First-principles data

Calculations on N occupying a lattice site of Si with additional H near the interface between a film of Si<sub>3</sub>N<sub>4</sub> and its Si(001) substrate (Si side of interface 2, d = 9.0 Å) with HSE06 (remark: one site in one model; the passivant doesn't stay bonded at the defect) yield a total spin moment in charge state 0 of 0.00 μB.